MgMoB4 (space group Immm) / DFT-r2SCAN / principal EFG component Vzz at the Mg site: 0.65 ×10²¹ V/m² / Mg quadrupolar asymmetry parameter ηQ: 0.68 / Mg NQCC (absolute value): 3.11 MHz / max. NQR freq. (Mg): 0.866 MHz / principal EFG component Vzz at the Mo site: 3.98 ×10²¹ V/m² / Mo quadrupolar asymmetry parameter ηQ: 0.98
MgGa2Te4 (space group R-3m) / r2SCAN+rVV10 / principal EFG component Vzz at the Mg site: -0.015 ×10²¹ V/m² / Mg quadrupolar asymmetry parameter ηQ: 0.00 / Mg NQCC (absolute value): 0.073 MHz / max. NQR freq. (Mg): 0.022 MHz / principal EFG component Vzz at the Ga site: -5.28 ×10²¹ V/m² / Ga quadrupolar asymmetry parameter ηQ: 0.00
Pt2GaSi2 (space group P63/mmc) / DFT-r2SCAN / principal EFG component Vzz at the Ga site: 5.93 ×10²¹ V/m² / Ga quadrupolar asymmetry parameter ηQ: 0.00 / Ga NQCC (absolute value): 24.5 MHz / max. NQR freq. (Ga): 12.3 MHz / principal EFG component Vzz at the Si site: -0.92 ×10²¹ V/m² / Si quadrupolar asymmetry parameter ηQ: 0.00
Ag3ZrCl7 (space group Cm) / r2SCAN+rVV10 / principal EFG component Vzz at the Zr site: 1.71 ×10²¹ V/m² / Zr quadrupolar asymmetry parameter ηQ: 0.04 / Zr NQCC (absolute value): 7.26 MHz / max. NQR freq. (Zr): 2.18 MHz